Formula & Space group & System & Theory & Work function [eV] \\
\hline
NiPd2Zn & Fm-3m & (211) surface & r²SCAN & 4.50 \\
SmS & Fm-3m & (100) surface & r²SCAN & 2.27 \\
(100)-oriented TaRhCu surface & Cmcm, no. 63 & - & r²SCAN & 4.84 \\
(101)-oriented ThCo2 surface & I4_1/amd, no. 141 & - & r²SCAN & 3.04 \\
(121)-oriented Ho2Rh3Ge5 surface & Ibam, no. 72 & - & r²SCAN & 3.53 \\
ZrNi2 & Fd-3m & (100) surface, no spin & r²SCAN & 3.89 \\
(21-31)-oriented Hf2MnAl3 surface & R-3m, no. 166 & - & r²SCAN & 3.91 \\
(001)-oriented BaCuTiTe3 surface & Cmcm, no. 63 & - & PBEsol & 3.48 \\
(110)-oriented VRh surface & I4_1/amd, no. 141 & - & r²SCAN & 3.92 \\
(114)-oriented Mn4Rh2Cu2N surface & I4/mmm, no. 139 & - & r²SCAN & 4.67 \\
FeCo2Ga4 & P4/mmm & (100) surface & r²SCAN & 4.13 \\
(10-12)-oriented WFe surface & P6_3/mmc, no. 194 & - & r²SCAN & 4.41 \\
(0001)-oriented Co2Al2Si surface & P-3m1, no. 164 & ISPIN = 1 & r²SCAN & 4.41 \\
(310)-oriented Sc2FeRh surface & Fm-3m, no. 225 & - & r²SCAN & 3.26 \\
(101)-oriented orthorhombic cobalt ditelluride surface & - & - & r²SCAN & 4.70 \\
(211)-oriented Co3Pt surface & Pm-3m, no. 221 & - & r²SCAN & 4.70 \\